monoclinic HfO2 (space group P21/c), Mg on Hf's site next to interstitial H, net spin 1 μB at charge -2 and 0 μB at charge -3, in a metastable form at charge -2; HSE06 (remark: one charge is never the lowest (negative U); the pair isn't bound at some charges; one vibration describes it poorly; from an extrapolated curve; such values missed their lab check); HR factor, q = -3, starting at the q = -2 geometry 65
monoclinic Ga₂O₃, S–vacancy complex (S(O)–V(O)), 3-fold Ga-coordinated O site (mean distance 1.91 Å) and 3-fold Ga-coordinated O site (mean distance 1.91 Å), total magnetic moment 0 μB for q = +2 and 1 μB for q = +1, metastable configuration for q = +2; DD-r2SCAN (remark: one charge is never the lowest (negative U); one vibration describes it poorly; from an extrapolated curve; such values missed their lab check); HR factor, q = +1, starting at the q = +2 geometry 74
α-quartz O₂Si (space group P3₂21, No. 154), Mg–vacancy complex (Mg(Si)–V(O)), spin state with total moment 0 μB for defect charge 0 and 1 μB for defect charge -1, metastable form of the defect at charge -1; HISS (remark: one vibration describes it poorly; from an extrapolated curve; such values missed their lab check); HR factor, q = -1, starting at the q = 0 geometry 230
A-La₂O₃, Fe incorporated on the La sublattice (Fe(La)), spin-polarized, total moment 4 μB at charge state -1 and 3 μB at charge state -2; HSE06 (remark: it has rearranged away from the named sites; one vibration describes it poorly; such values missed their lab check); HR factor, q = -1, starting at the q = -2 geometry 41; effective mode energy in charge state -1, one-dimensional -1/-2 configuration coordinate 38 meV; effective mode energy in charge state -2, one-dimensional -1/-2 configuration coordinate 19 meV
hafnon (HfO₄Si), F incorporated on the O sublattice (F(O)), spin-polarized, total moment 0 μB at charge state +1 and 1 μB at charge state 0; HSE06 (remark: one charge is never the lowest (negative U); one vibration describes it poorly; such values missed their lab check); HR factor, q = +1, starting at the q = 0 geometry 52; effective mode energy in charge state +1, one-dimensional +1/0 configuration coordinate 61 meV; effective mode energy in charge state 0, one-dimensional +1/0 configuration coordinate 41 meV; free-to-bound emission linewidth at 0 K (hole capture in charge state 0) 0.64 eV
m-O₂Zr, Zr interstitial (Zrᵢ), spin state with total moment 0 μB for defect charge 0 and 1 μB for defect charge -1, metastable form of the defect at charge 0; DD-r2SCAN (remark: a lower electronic state was found; one vibration describes it poorly; from an extrapolated curve; such values missed their lab check); HR factor, q = -1, starting at the q = 0 geometry 48
GaN, As–F complex (As(N)–F(N)), spin state with total moment 0 μB for defect charge +2 and 1 μB for defect charge +1, metastable form of the defect at charge +2; DD-r2SCAN (remark: one charge is never the lowest (negative U); one vibration describes it poorly; from an extrapolated curve; such values missed their lab check); HR factor, q = +1, starting at the q = +2 geometry 46